r2SCAN+U gives NiCr2ZrO6 (space group P-1, triclinic) a largest site-resolved magnetic moment of 2.40 μ_B, a μ_0M of 0.00 T and an energy by which FM order is favored over the best competing order of -17 meV per magnetic atom.